Relaxed structures from a DFT study of As on In's site at the P core of the 30° Shockley partial in InP (F-43m)

They can include metastable forms and reference structures, such as a clean host or a free molecule. Learned potentials proposed many of the starting structures, and made any amorphous part.

The defect in the dipole's cell (AsIn287P288), relaxed in r2SCAN:
576
Lattice="22.3452 -20.4671 0.9988 21.172 20.4671 -0.9253 0 0 16.707" pbc="T T T"
P 13.003 9.783 -0.406
In 15.43 10.628 -0.273
In 29.9 10.717 -0.311
P 17.885 6.374 -0.227
P 25.148 6.383 -0.19
In 20.305 7.219 -0.189
In 27.554 7.238 -0.249
P 20.274 9.776 -0.201
P 27.516 9.798 -0.24
In 22.687 10.624 -0.194
P 15.46 13.19 -0.246
P 22.679 13.181 -0.152
In 17.883 14.042 -0.165
In 25.084 14.03 -0.182
In 25.224 3.827 -0.134
P 17.96 16.6 -0.071
P 25.118 16.586 -0.099
In 15.839 0.406 0.025
In 22.947 0.418 0.021
In 20.383 17.469 -0.047
P 13.507 -0.558 0.128
In 28.003 -2.974 0.233
In 13.546 -3.135 0.27
P 32.976 -3.739 0.369
As 11.119 -6.646 0.48
In 32.949 -6.319 0.484
P 11.208 -4.258 0.516
P 8.651 -7.201 0.77
In 6.332 -3.011 0.759
In 35.415 -2.921 0.853
P 6.398 -0.451 0.882
In 4.064 0.468 1.003
P 42.962 -0.44 1.106
In 40.567 0.426 1.171
P 4.412 3.001 1.246
P 35.618 -0.388 1.282
In 6.87 3.809 1.305
P 6.927 6.369 1.418
In 35.924 3.902 1.516
P 35.967 6.456 1.549
P 9.991 -0.739 1.632
In 9.362 7.196 1.614
P 11.888 2.882 1.714
P 33.52 3.142 1.691
In 31.144 7.308 1.707
P 31.12 9.858 1.743
In 11.794 10.67 1.663
In 14.294 3.806 1.842
P 14.238 6.366 1.762
P 28.763 6.399 1.833
P 16.646 9.778 1.826
In 28.829 3.837 1.891
P 21.517 6.371 1.906
In 16.662 7.219 1.851
In 23.929 7.217 1.898
P 23.886 9.771 1.894
In 19.065 10.628 1.886
In 26.292 10.619 1.855
P 19.079 13.187 1.927
P 26.203 13.169 1.931
In 21.492 14.042 1.948
P 31.266 -0.447 1.98
P 19.18 2.971 1.951
P 26.43 2.975 1.959
In 21.594 3.818 1.968
P 21.558 16.6 2.04
In 23.968 17.466 2.017
P 24.18 -0.439 2.107
In 12.242 0.364 2.13
In 19.346 0.424 2.127
In 26.58 0.42 2.071
In 21.937 -16.619 2.249
P 16.943 -0.43 2.178
P 19.53 -17.481 2.296
P 22.008 -14.061 2.329
In 24.423 -13.211 2.336
P 19.594 -7.237 2.344
In 22.005 -6.391 2.33
P 21.935 -3.836 2.256
In 17.108 -2.98 2.285
In 24.349 -2.99 2.266
In 33.509 0.673 2.333
In 17.202 -13.187 2.389
P 24.45 -10.652 2.364
P 17.206 -10.633 2.411
In 19.615 -9.793 2.363
In 26.871 -9.809 2.412
P 26.863 -7.25 2.379
In 14.737 -6.393 2.386
P 14.708 -3.846 2.407
P 29.236 -3.837 2.354
In 31.655 -2.945 2.393
In 12.35 -9.764 2.531
In 29.283 -6.394 2.457
In 9.938 -3.205 2.49
P 31.729 -10.694 2.558
P 12.287 -7.177 2.56
P 34.162 -7.221 2.599
In 7.398 -6.426 2.821
In 36.595 -6.397 2.83
P 7.514 -3.883 2.816
In 7.842 0.389 2.812
P 36.656 -3.837 2.922
In 39.102 -3.006 3.023
P 2.975 -0.441 3.109
P 39.369 -0.456 3.24
In 0.586 0.434 3.167
In 36.978 0.382 3.35
P 8.145 2.899 3.378
P 37.096 2.968 3.567
In 34.765 7.299 3.647
In 10.597 3.708 3.741
P 10.586 6.294 3.724
In 32.38 4 3.808
P 32.341 6.531 3.798
In 13 7.206 3.832
P 13.003 9.781 3.771
In 29.914 10.666 3.849
In 27.553 7.239 3.924
P 27.515 9.795 3.932
In 15.427 10.635 3.904
P 15.449 13.199 3.933
P 15.524 2.964 3.969
P 30.037 2.976 3.966
In 17.952 3.813 4.026
In 25.217 3.823 4.039
P 17.883 6.37 3.952
P 25.148 6.379 3.983
In 20.302 7.218 3.99
P 20.275 9.776 3.977
In 22.688 10.628 3.987
P 22.669 13.188 4.042
In 17.873 14.042 4.019
In 25.065 14.053 4.034
In 30.125 0.395 4.107
P 22.814 2.969 4.063
P 17.938 16.6 4.12
P 25.17 16.615 4.085
In 20.358 17.464 4.138
P 20.581 -0.44 4.201
P 27.736 -0.448 4.197
In 15.661 0.421 4.233
In 22.976 0.417 4.185
P 23.133 -17.475 4.335
In 25.553 -16.613 4.34
In 20.72 -2.992 4.337
In 18.317 -16.626 4.392
P 25.632 -14.057 4.429
In 20.798 -13.209 4.422
P 20.817 -10.649 4.45
In 23.232 -9.802 4.448
P 23.216 -7.244 4.425
In 18.364 -6.399 4.421
P 18.316 -3.843 4.367
P 25.57 -3.846 4.373
In 27.988 -2.991 4.417
P 13.222 -0.441 4.367
P 18.39 -14.063 4.464
In 28.059 -13.218 4.495
P 28.096 -10.654 4.51
In 15.997 -9.797 4.505
P 15.951 -7.247 4.469
In 25.635 -6.402 4.456
P 32.991 -3.727 4.542
In 13.473 -2.988 4.476
P 13.583 -10.616 4.587
In 30.522 -9.799 4.625
P 30.538 -7.226 4.563
In 11.071 -6.34 4.683
In 32.955 -6.311 4.658
P 11.054 -3.762 4.707
P 8.697 -7.249 4.837
In 6.409 -2.987 4.947
In 35.456 -2.964 5.023
P 6.732 -0.436 5.014
In 4.287 0.43 5.145
In 33.595 0.665 5.132
P 42.882 -0.443 5.297
In 40.492 0.429 5.374
P 4.446 2.983 5.413
P 35.84 -0.465 5.484
In 6.888 3.805 5.459
P 6.937 6.369 5.579
In 35.95 3.911 5.67
P 35.971 6.462 5.723
In 9.367 7.199 5.781
In 11.794 10.673 5.838
P 11.842 2.883 5.926
P 33.564 3.117 5.865
P 14.229 6.357 5.945
In 31.136 7.304 5.909
P 31.122 9.848 5.925
In 14.275 3.793 6.032
In 28.815 3.835 6.033
P 28.754 6.395 6.007
In 16.655 7.215 6.028
P 16.643 9.776 6
In 26.303 10.621 6.032
P 19.191 2.973 6.126
P 26.418 2.971 6.132
In 21.603 3.82 6.144
P 21.524 6.375 6.082
In 23.936 7.22 6.072
P 23.896 9.776 6.07
In 19.064 10.625 6.063
P 19.075 13.184 6.106
P 26.281 13.176 6.088
In 21.483 14.045 6.136
P 31.473 -0.375 6.182
P 21.562 16.604 6.209
In 23.97 17.482 6.18
P 16.97 -0.439 6.276
P 24.15 -0.446 6.298
In 19.366 0.423 6.264
In 26.541 0.417 6.271
In 21.922 -16.616 6.427
P 21.928 -3.84 6.439
In 17.104 -2.991 6.445
In 24.342 -2.996 6.446
P 19.513 -17.479 6.472
P 22.003 -14.059 6.505
In 24.417 -13.201 6.513
P 24.452 -10.644 6.538
In 19.612 -9.792 6.54
P 19.579 -7.237 6.513
In 21.993 -6.395 6.504
P 14.711 -3.861 6.526
P 29.264 -3.814 6.527
In 17.206 -13.186 6.563
P 17.202 -10.632 6.59
In 26.875 -9.801 6.589
P 26.877 -7.24 6.551
In 14.753 -6.417 6.57
In 29.298 -6.378 6.631
In 31.685 -2.901 6.569
In 12.103 0.4 6.563
P 31.73 -10.692 6.732
In 12.37 -9.824 6.693
P 12.352 -7.277 6.673
P 34.159 -7.219 6.777
In 9.912 -3.095 6.934
In 7.509 -6.452 6.954
In 36.591 -6.399 7.021
P 7.517 -3.904 7.023
P 36.643 -3.841 7.131
In 39.081 -2.989 7.214
P 3.003 -0.424 7.202
In 7.677 0.449 7.244
In 0.606 0.438 7.285
P 39.308 -0.436 7.465
In 36.916 0.463 7.605
P 8.091 2.966 7.584
P 9.93 -0.623 7.748
P 37.095 3.02 7.756
In 34.763 7.284 7.834
In 10.562 3.743 7.942
P 10.576 6.32 7.905
P 13.003 9.789 7.948
In 32.364 3.914 7.958
P 32.351 6.468 7.968
In 12.996 7.217 8.01
In 29.907 10.647 8.032
P 15.557 2.974 8.141
P 30 3.007 8.132
P 17.895 6.387 8.127
In 27.549 7.222 8.106
P 27.512 9.779 8.11
In 15.431 10.632 8.082
P 15.457 13.194 8.111
In 30.182 0.459 8.212
P 22.813 2.968 8.244
In 17.971 3.836 8.197
In 25.22 3.82 8.22
P 25.142 6.376 8.163
In 20.314 7.227 8.165
P 20.282 9.783 8.154
In 22.695 10.63 8.163
P 22.694 13.186 8.211
In 17.877 14.045 8.195
In 25.101 14.036 8.189
P 27.788 -0.432 8.342
P 17.957 16.603 8.285
P 25.123 16.592 8.258
In 20.379 17.473 8.312
P 20.539 -0.433 8.388
In 15.862 0.44 8.382
In 22.944 0.414 8.374
P 23.137 -17.473 8.501
In 25.56 -16.614 8.5
P 18.301 -3.834 8.547
P 25.583 -3.838 8.546
In 20.708 -2.985 8.515
P 13.524 -0.484 8.487
In 18.329 -16.617 8.577
P 18.394 -14.058 8.64
P 25.634 -14.057 8.596
In 20.802 -13.206 8.6
P 20.824 -10.648 8.621
In 23.238 -9.799 8.624
P 23.231 -7.242 8.588
In 18.37 -6.392 8.603
In 25.647 -6.395 8.625
In 13.549 -3.04 8.639
In 28.002 -2.977 8.585
In 28.064 -13.227 8.663
P 28.096 -10.661 8.685
In 15.988 -9.795 8.686
P 15.962 -7.239 8.659
P 30.532 -7.23 8.742
P 32.976 -3.737 8.723
P 13.577 -10.627 8.785
In 30.521 -9.805 8.801
In 11.175 -6.571 8.818
In 32.95 -6.318 8.837
P 11.225 -4.053 8.85
P 8.735 -7.279 9.011
In 6.339 -3.006 9.116
In 35.414 -2.918 9.206
P 6.391 -0.442 9.24
In 4.058 0.471 9.36
P 42.96 -0.437 9.462
In 40.566 0.429 9.525
P 35.618 -0.384 9.636
P 4.407 3.005 9.602
In 6.859 3.833 9.662
P 6.923 6.388 9.774
In 35.925 3.896 9.871
P 35.969 6.447 9.909
P 9.977 -0.639 9.991
In 9.362 7.202 9.97
In 11.794 10.673 10.019
P 11.895 2.918 10.071
P 33.518 3.145 10.051
P 14.244 6.382 10.116
In 31.147 7.299 10.067
P 31.133 9.845 10.103
In 14.305 3.825 10.196
In 28.829 3.833 10.245
P 28.764 6.394 10.188
In 16.669 7.229 10.205
P 16.651 9.787 10.18
P 23.905 9.783 10.247
In 19.071 10.634 10.24
In 26.315 10.63 10.209
P 31.267 -0.445 10.335
P 19.186 2.977 10.305
P 26.43 2.974 10.313
In 21.6 3.824 10.323
P 21.526 6.379 10.261
In 23.939 7.226 10.253
P 19.085 13.192 10.283
P 26.314 13.186 10.257
In 21.5 14.046 10.306
In 26.582 0.42 10.424
P 21.56 16.604 10.395
In 23.97 17.469 10.371
P 16.952 -0.429 10.53
P 24.182 -0.438 10.459
In 12.249 0.407 10.492
In 19.352 0.428 10.482
P 19.528 -17.478 10.65
In 21.935 -16.617 10.603
P 21.94 -3.835 10.606
In 17.111 -2.983 10.641
In 24.352 -2.989 10.617
P 22.007 -14.059 10.682
In 17.203 -13.195 10.739
In 24.423 -13.21 10.691
P 24.449 -10.651 10.717
In 19.62 -9.795 10.712
P 19.623 -7.24 10.667
P 26.862 -7.25 10.731
In 22.025 -6.39 10.669
P 14.718 -3.853 10.747
P 29.236 -3.837 10.708
In 31.654 -2.944 10.748
In 33.508 0.676 10.69
P 17.213 -10.643 10.755
In 26.871 -9.81 10.765
In 14.766 -6.412 10.765
In 29.283 -6.394 10.81
In 9.964 -3.103 10.837
P 31.728 -10.689 10.914
In 12.383 -9.818 10.91
P 12.371 -7.272 10.924
P 34.159 -7.218 10.955
In 7.548 -6.437 11.123
P 7.562 -3.885 11.148
In 36.591 -6.395 11.186
In 7.827 0.427 11.165
P 36.654 -3.835 11.277
In 39.1 -3.003 11.379
P 2.974 -0.438 11.467
In 0.585 0.438 11.523
P 39.368 -0.454 11.596
In 36.978 0.383 11.707
P 8.136 2.925 11.733
P 37.096 2.969 11.926
In 34.775 7.289 12.016
In 10.595 3.715 12.101
P 10.586 6.3 12.081
P 13.004 9.783 12.126
In 32.379 4.01 12.169
P 32.343 6.542 12.165
In 13.001 7.209 12.188
In 29.935 10.678 12.209
P 15.528 2.969 12.32
P 30.038 2.98 12.323
P 17.887 6.374 12.305
P 25.157 6.387 12.339
In 20.307 7.223 12.343
In 27.562 7.248 12.279
P 20.284 9.781 12.329
P 27.533 9.804 12.288
In 15.428 10.637 12.258
In 22.698 10.634 12.338
P 15.449 13.2 12.286
P 22.82 2.976 12.418
In 17.955 3.818 12.378
In 25.223 3.83 12.394
P 22.712 13.194 12.381
In 17.872 14.044 12.371
In 25.123 14.049 12.355
P 25.186 16.612 12.429
In 22.984 0.425 12.539
In 30.126 0.399 12.463
P 17.938 16.601 12.473
In 20.358 17.466 12.49
P 20.59 -0.431 12.556
P 27.737 -0.446 12.551
In 15.668 0.424 12.58
P 23.131 -17.472 12.69
In 18.316 -16.624 12.748
In 25.551 -16.612 12.697
P 18.337 -3.837 12.719
P 25.571 -3.844 12.726
In 20.735 -2.982 12.69
P 13.231 -0.442 12.712
P 18.39 -14.061 12.82
P 25.63 -14.055 12.785
In 20.798 -13.207 12.777
P 20.818 -10.646 12.804
In 23.232 -9.799 12.801
P 16.065 -7.259 12.783
P 23.219 -7.241 12.777
In 18.444 -6.39 12.758
In 25.637 -6.401 12.809
In 13.491 -2.99 12.815
In 27.989 -2.989 12.771
In 28.057 -13.215 12.857
P 28.094 -10.652 12.868
In 16.015 -9.805 12.855
P 30.534 -7.224 12.919
P 32.989 -3.726 12.897
P 13.609 -10.636 12.971
In 30.521 -9.798 12.982
In 11.172 -6.37 13.011
In 32.952 -6.31 13.014
P 11.076 -3.78 13.034
P 8.767 -7.236 13.204
In 6.429 -3.002 13.271
In 35.454 -2.963 13.378
P 6.739 -0.446 13.357
In 4.294 0.426 13.501
In 33.595 0.667 13.489
P 42.881 -0.441 13.652
In 40.491 0.432 13.729
P 35.839 -0.464 13.84
P 4.448 2.98 13.768
In 6.89 3.8 13.825
P 6.937 6.365 13.939
In 35.952 3.911 14.032
P 35.977 6.461 14.093
In 9.366 7.199 14.139
P 33.565 3.119 14.221
In 11.794 10.672 14.193
P 11.838 2.856 14.28
P 14.226 6.346 14.298
In 31.149 7.359 14.271
P 31.151 9.912 14.301
In 14.268 3.778 14.385
In 28.823 3.854 14.388
P 21.526 6.378 14.436
P 28.772 6.418 14.363
In 16.652 7.21 14.38
In 23.938 7.222 14.426
P 16.643 9.772 14.352
P 23.898 9.777 14.423
In 19.064 10.623 14.414
In 26.306 10.621 14.383
P 26.296 13.173 14.436
P 31.473 -0.374 14.537
P 19.193 2.979 14.479
P 26.427 2.983 14.486
In 21.605 3.824 14.498
P 19.084 13.183 14.451
In 21.496 14.042 14.469
In 23.977 17.476 14.524
P 16.979 -0.43 14.626
In 19.372 0.432 14.618
In 26.547 0.427 14.625
P 21.568 16.601 14.556
P 24.157 -0.439 14.652
P 19.512 -17.477 14.827
In 21.922 -16.614 14.783
P 21.935 -3.835 14.794
In 17.127 -2.976 14.796
In 24.348 -2.99 14.8
P 22.002 -14.056 14.86
In 17.209 -13.182 14.921
In 24.416 -13.199 14.869
P 24.45 -10.641 14.894
In 19.617 -9.788 14.897
In 26.873 -9.799 14.947
P 19.599 -7.232 14.879
P 26.872 -7.238 14.91
In 14.878 -6.412 14.851
In 22.009 -6.39 14.865
P 14.744 -3.861 14.858
P 29.263 -3.813 14.882
In 31.683 -2.9 14.924
In 12.1 0.363 14.912
P 17.209 -10.628 14.951
In 12.402 -9.72 15.039
P 12.506 -7.182 14.99
In 29.295 -6.376 14.988
P 31.729 -10.693 15.087
P 34.158 -7.22 15.13
In 7.53 -6.458 15.32
In 9.927 -3.21 15.27
In 36.59 -6.4 15.374
P 7.506 -3.914 15.37
P 36.643 -3.842 15.484
In 39.081 -2.99 15.567
P 3.007 -0.43 15.554
In 0.61 0.436 15.638
In 7.707 0.401 15.591
P 39.309 -0.438 15.819
P 8.104 2.928 15.935
In 36.917 0.462 15.961
P 9.947 -0.73 16.095
P 37.098 3.018 16.114
In 34.759 7.315 16.189
In 10.566 3.729 16.295
In 32.366 3.926 16.309
P 10.577 6.309 16.258
P 32.354 6.482 16.321
In 12.995 7.209 16.363
P 15.542 2.946 16.494
P 30.002 3.014 16.485
In 17.956 3.82 16.55
In 30.182 0.465 16.566
P 22.817 2.972 16.598
P 20.542 -0.429 16.742
P 27.79 -0.428 16.697
P 23.14 -17.475 16.854
In 18.33 -16.615 16.934
In 25.562 -16.616 16.854
P 25.634 -14.059 16.949
P 18.306 -3.83 16.903
P 25.584 -3.836 16.902
In 20.713 -2.981 16.87
P 18.395 -14.054 16.999
In 20.802 -13.203 16.957
In 28.065 -13.23 17.021
P 28.096 -10.664 17.041
P 20.824 -10.644 16.981
In 15.991 -9.782 17.043
In 23.237 -9.796 16.981
P 15.974 -7.226 17.013
P 23.226 -7.239 16.957
In 18.382 -6.388 16.968
In 25.643 -6.393 16.986
P 13.571 -10.59 17.137
P 30.532 -7.231 17.096
In 30.52 -9.805 17.156
